Ag₄C₄N₄Te₃S (space group Pm, monoclinic) by GW (G₀W₀@HSE06) => computed minimum direct band gap 3.262 eV, median optical transition energy 7.116 eV
Sc₂S₂Te (space group Immm, orthorhombic) by GGA-PBEsol => computed minimum direct band gap 1.074 eV
C₄Br₂F₆Te (space group C2/c, monoclinic) by HSE06+D3 => computed minimum direct band gap 3.737 eV
Pb₂ScBiO₆ (space group Fm3̄m, cubic) by LAK => computed minimum direct band gap 2.449 eV
Sn₃SeTe₂ (space group P3̄m1, trigonal), on the lattice of Pb3SeTe2 by HSE => computed minimum direct band gap 0.349 eV
CuPbSeF (space group P4/nmm, tetragonal) by GGA-PBEsol => computed minimum direct band gap 1.238 eV
Ba₂CaMoO₆ (space group C2/m, monoclinic) by AM05 => computed minimum direct band gap 2.310 eV
stannane (SnH₄) (space group I4̄3m, cubic) by B3PW91 => computed minimum direct band gap 7.840 eV
Cd₄SSe₃ (space group Pmm2, orthorhombic) by HSE => computed minimum direct band gap 1.562 eV, direction-averaged hole mass mh (harmonic mean) 0.317 m_0, Hill-averaged shear modulus GH 17.07 GPa, aggregate Young's modulus Y (VRH) 46.19 GPa, Poisson's ratio (Voigt–Reuss–Hill average) 0.353, longitudinal acoustic velocity (polycrystalline average) 3.761 km s⁻¹
sodium oxide (Na₂O) (space group P4₂/mnm, tetragonal) by HSE => computed minimum direct band gap 2.370 eV
AlHfTaO₆ (space group P4₂nm, tetragonal) by HSE => computed minimum direct band gap 4.404 eV
thionyl chloride (SOCl₂) (space group P2₁/c, monoclinic) by HSE03 => computed minimum direct band gap 4.866 eV
ilmenite-type CuVO₃ (space group R3̄, rhombohedral), +4.5% uniaxial strain along [0001] by r²SCANh => computed minimum direct band gap 1.364 eV
In₄B₃N₆P (space group R3m, rhombohedral) by HSE => computed minimum direct band gap 0.410 eV
CsCuF6 (space group R-3) by PBEsol+U => computed minimum direct band gap 0.976 eV
RhSnTe (space group P2₁/c, monoclinic), at 1 GPa by r²SCAN => computed minimum direct band gap 0.475 eV